Computed values

Task: estimate the DFT-r2SCAN result for Pd₅Zn in Cmmm, orthorhombic.
Answer: E_f -0.2 eV/atom

Q: What does DFT-r2SCAN give for Sr₂Cu₂Sn in C2/c, monoclinic?
A: The E_f is -0.3 eV/atom.

Q: What does DFT-r2SCAN give for La₃ScP₅ in P6₃/mcm, hexagonal?
A: The E_f is -1.4 eV/atom.

Q: What does r2SCAN+rVV10 give for C16H18ClNO3 in P-1?
A: The E_f is -0.2 eV/atom.

Task: estimate the DFT-r2SCAN result for TbMn₆Sn₆ in P6/mmm, hexagonal.
Answer: E_f -0.2 eV/atom

Task: estimate the DFT-r2SCAN result for Co₃NiN in Pm3̄m, cubic.
Answer: E_f 0.1 eV/atom

Q: What does DFT-r2SCAN give for Hf₆CuAs₂ in P6̄2m, hexagonal?
A: The E_f is -0.6 eV/atom.

Task: estimate the DFT-r2SCAN result for Ti5Co6Ni in Immm.
Answer: E_f -0.3 eV/atom